Simulation summary

## tetragonal KCuFeS2 (space group I-4m2, #119)
r²SCAN results
number of 3p electrons per potassium atom in filled states: 6.0
mean energy of the filled potassium 3p states measured from the valence band edge: -15.27 eV
number of 3d electrons per copper atom in filled states: 9.7
mean energy of the filled copper 3d states measured from the valence band edge: -3.09 eV
number of 3d electrons per iron atom in filled states: 6.5
mean energy of the filled iron 3d states measured from the valence band edge: -3.31 eV

## D022-scandium trialuminide
r²SCAN results
real part ε1 of the complex permittivity for 633 nm light: 8.1
imaginary dielectric function ε2(633 nm): 14

## tetragonal CH10BN3 (space group I41/amd, #141)
HSE results
calculated bandgap: 6.81 eV

## orthorhombic BaAg5Sn2 (space group Immm, #71)
r²SCAN results
number of 5p electrons per barium atom in filled states: 6.0
barium 5p band centre (filled states only, Fermi level at zero): -13.79 eV
number of 4d electrons per silver atom in filled states: 9.8
silver 4d band centre (filled states only, Fermi level at zero): -4.81 eV
number of 5s electrons per tin atom in filled states: 1.6
tin 5s band centre (filled states only, Fermi level at zero): -7.39 eV

## orthorhombic PrRhO3 (space group Pnma, #62)
r²SCAN results
valence-band separation Ev1 − Ev2: 0.17 eV

## orthorhombic LiHfSbS4 (space group Imma, #74)
r²SCAN results
electron effective mass for density of states calculations: 1.6 m₀
CB effective density of states at room temperature: 4.9e+19 cm^-3
gap to the next-higher conduction band: 0.55 eV
effective mass of holes: 0.39 m₀
hole density-of-states effective mass: 0.45 m₀
effective valence band density of states (300 K): 7.5e+18 cm^-3

## In6SnBi2 (space group C2/m)
r2SCAN+rVV10 results
lightness in the CIE L*a*b* color space: 92
CIELAB a*: 0.00
b* (CIELAB color): 2
C*ab: 2

## trigonal Pt2Se3S (space group P-3m1, #164)
r2SCAN+rVV10 results
shear modulus G: 31.1 GPa
elastic modulus: 76.2 GPa
Poisson's ratio σ: 0.23
density: 8.82 g/cm3
bulk modulus under hydrostatic loading: 24.1 GPa
universal anisotropic index: 6.4